r2SCAN+rVV10 predicts that a surface Ga atom (bonded to 5 O, and to O of the adsorbate; 1.6 Å below the adsorbate-free surface's top heavy atom) beside intact adsorbed HCOOH on bare β-Ga₂O₃ (010) surface (θ = 0.73 nm⁻²) (remark: the surface is metastable, as it has a lower form; at best metastable, as a reacted form is lower; a bond of the surface opens) has a shortest Ga–O bond of 1.90 Å, a longest Ga-O bond distance of 2.13 Å and a surface–adsorbate Ga–O bond length of 2.26 Å.